near-interface V_Si in the ZrO2/SiO2/Si(001) gate stack, interface 1: upper (001) face of Si next to SiO2, distance into Si: 7.2 Å, site coordination: 4 Si / HISS (remark: one site in one model; a nearby site is lower; a lower state of another sort isn't counted; the same calculation in HSE06 missed its lab check) / effective correlation energy U for defect charge q = +1 0.59 eV
HfF4(100) with one added HfF4 unit, reaction Hf* + 4 F* + 4 SiBr4(g) → HfBr4(g) + 4 SiFBr3(g) at the added Hf atom (originally bonded to 6 F), 1.52 nm² cell / HSE06-D3(BJ)//r2SCAN+rVV10 (remark: r2SCAN+rVV10 missed its lab check on which materials etch) / overall reaction energy per atom removed 0.49 eV
Ru(10-10) surface carrying 2.2 adsorbed bromine atoms per nm², with no termination before adsorption, reaction Br(g) → Br(surface), cell area 0.92 nm² / rev-vdW-DF2//r2SCAN+rVV10 (remark: r2SCAN+rVV10 missed its lab check; its electronic state is in doubt; r2SCAN+rVV10's magnetism here may be an artefact) / average reaction energy from zero to this coverage -3.75 eV
diamond-cubic Ge, B-Sb pair (B_Ge–Sb_Ge), at the experimental lattice parameters, charge state 0, C_3v symmetry / HSE / ⟨d(B–Ge)⟩ (defect B, 3 neighbors, 64-site cell, 1 k-point) 2.137 angstrom